We ran HSE06 on the vacancy-N pair (V_B–N_B) in hexagonal BN (at the measured lattice, charge +1, spin 1, about C2v symmetry, nucleus: B with 3 N at 1.47 to 1.48 Å, 2.46 Å from the atom with the most spin) (remark: in a test radical the isotropic part was over 25% off the all-electron value) and found that its A(¹¹B) principal value (smallest in magnitude) is 2.13 MHz, its intermediate-magnitude principal value of the ¹¹B hyperfine tensor is -2.29 MHz, its ¹¹B principal hyperfine component Azz (largest in magnitude) is -2.42 MHz and its core-polarization correction to the ¹¹B Fermi-contact hyperfine coupling is -2.80 MHz.